First-principles data

amorphous InGaZnO$_{4}$ with 6.9 OH/nm², tetrakis(dimethylamido)hafnium adsorbed on a full inhibitor layer of butanethiol (bound by BuSH + OH* → C4H9S* + H2O; 5.2 per nm²), less one molecule per cell,, 1.16 nm² of surface per supercell / transition-state theory on r2SCAN+rVV10 (remark: not checked against measurements; one patch of a glass that a learned potential made; the slab has a lower form; with estimated vibrations) / log10(k$_{des}$/s⁻¹) for molecular desorption at 150 °C: 12.5